Formula  Space group  System  Theory  Remark  Result
amorphous Si3N4 with 4.3 NH2 and 4.3 NH per nm²  -  reaction N-H* + MoO2Cl2 → N-MoO2Cl* + HCl at a full inhibitor layer of dichlorodimethylsilane (bound by SiMe2Cl2 + H* → SiC2H6Cl* + HCl; 2.6 per nm²), less one molecule per cell,, 1.16 nm² cell, gas at 10 Pa  transition-state theory on HSE06-D3(BJ)//r2SCAN+rVV10  not checked against measurements; from a constrained structure, not a true saddle; its edge-sharing tetrahedra may be unusually reactive; one patch of a glass that a learned potential made; the products lie above the transition state; the slab has a lower form; with estimated vibrations  Arrhenius activation energy E_a with the adsorbed state as initial state, T = 400 °C 0.74 eV; log10 of the first-order rate constant for reaction of the adsorbed species, in s⁻¹, at 400 °C 7.7; log10 of the reaction probability at 400 °C -1.8
gaseous Hf(OH)2  -  name: dihydroxohafnium  CCSD(T)//ωB97X-D3(BJ)  not checked against measurements  vertical IP 7.08 eV; adiabatic IE 6.73 eV; adiabatic electron affinity 0.15 eV; anion VDE 0.31 eV
amorphous 1:1:2 indium-gallium-zinc oxide  -  O atom (bonded to 2 In and 1 Zn; 3.00 Å from the defect) at an O vacancy holding one H (charge -1; as H on metal; the missing O was bonded to 1 In and 2 Zn; nearest metals Zn at 1.6 Å, Zn at 1.9 Å, In at 2.0 Å, Zn at 3.0 Å and Zn at 3.1 Å)  r2SCAN meta-GGA  not checked against measurements; a learned potential made the glass; it may ionize in a larger cell; metals trap two of the electrons, and in HSE06 such forms are almost never as stable as charge +1; without the cell's charged background, about 0.2 eV higher per unit of positive charge; with the core hole its sign may differ  O 1s XPS binding energy shift (initial-state approximation) referenced to the mean of all O sites in the defect-free film -0.15 eV; O 1s BE shift (initial state only, same atom, defective minus pristine) -0.21 eV
MgO  Fm-3m  P on Mg's site, charge +1, no free-carrier scattering, 1e20 defects/cm³, 300 K, relaxation-time approximation  PBEsol (partly with r2SCAN force constants) + T-matrix and Boltzmann transport  the same calculation in r2SCAN missed its lab check on dopants that give free carriers; the defect's scattering is probably a little low  phonon frequency at 50% thermal conductivity accumulation 5.4 THz; phonon mean free path ℓ at which the normalised accumulated κ is 50% 30 nm
one additional H atom incorporated in an amorphous WSi₂ matrix  -  mean over cells, without zero-point energy  r2SCAN meta-GGA  not checked against measurements; a cell of the glass isn't fully settled; a learned potential made the glass  solution energy E_s per dissolved atom at the energetically preferred site, from H₂ gas 0.04 eV
Mg  I4/mmm, no. 139  -  LAK  not checked against measurements; the lattice has imaginary phonons at 295 K in one or more functionals  ρλ along the a axis at constant λ 8.23 ×10⁻¹⁶ Ω m²; c-axis ρ₀λ figure of merit in the constant-mean-free-path approximation 8.28 ×10⁻¹⁶ Ω m²; direction-averaged ρ₀λ product (constant mean free path approximation) 8.25 ×10⁻¹⁶ Ω m²
non-polar orthorhombic (Pbcn) HfO2  -  clamped to the polar phase's (001) plane at -2% biaxial strain, in its own lowest orientation  DFT-LDA  not checked against measurements  calculated bandgap energy 4.9 eV
α-quartz SiO₂  P3₂21, no. 154  vacancy–C defect pair (VO–CSi), charge -1, spin 1/2, about C1 symmetry, nucleus: Si with 4 O at 1.60 to 1.64 Å, 2.78 Å from the atom with the most spin  HSE06 hybrid DFT  -  Voronoi spin population of the atom 0.015 electrons; spin-up minus spin-down s occupation in the atom's PAW sphere 0.006 electrons; p-orbital spin population in the atom's PAW sphere 0.008 electrons; d contribution to the site's PAW-sphere spin magnetisation 0.002 electrons
bare W(110)  -  reaction C2H5S* → C2H5* + S* at a full inhibitor layer of ethanethiol (bound by EtSH → C2H5S* + ½ H2; 6.1 per nm²), 1.48 nm² cell  rev-vdW-DF2//r2SCAN+rVV10  r2SCAN+rVV10 missed its lab check on layers' densities and losses; other bonds change too; the products may lie far above their lowest places  ΔE_r (products adsorbed on the surface) -0.27 eV
perovskite SrTiO3 with 1 Si for Ti in 4 formula units  -  stress-free, space group P4/m  HSE06 on r2SCAN+rVV10 geometries  not checked against measurements  calculated bandgap energy 3.4 eV
bond scission in Al(CH₃)₂Cl* forming Al(CH₃)₂* + Cl* on Al-terminated θ-CuAl₂(001) after preadsorption of 21.9 Cu atoms nm⁻²  -  1.46 nm² cell  harmonic transition-state theory on optB88-vdW//rev-vdW-DF2  the same calculation in rev-vdW-DF2 missed its lab check on clean surfaces' barriers; the layer has a lower arrangement that the search missed; the barrier may be too high, as the path starts above the reactants' lowest state; the surface itself rearranges; counts from the reactant's rearranged layer; the top may be too high, as its layer is in a higher form than the reactant's; the layer is metastable  log10 of the reactive sticking probability at 300 °C -0.3
amorphous form of InGaZnO₄  -  In atom (bonded to 5 O; 3.93 Å from the defect) at an O vacancy holding one H (charge -1; as H on metal; the missing O was bonded to 1 In and 2 Ga; nearest metals Ga at 1.5 Å, Zn at 1.6 Å, Zn at 2.3 Å, Ga at 2.5 Å and Ga at 3.0 Å)  r2SCAN meta-GGA  such values missed their lab check, which had only other elements; a learned potential made the glass; metals trap two of the electrons, and in HSE06 such forms are almost never as stable as charge +1  QCC C_Q for In-115 210 MHz; η (EFG) 0.62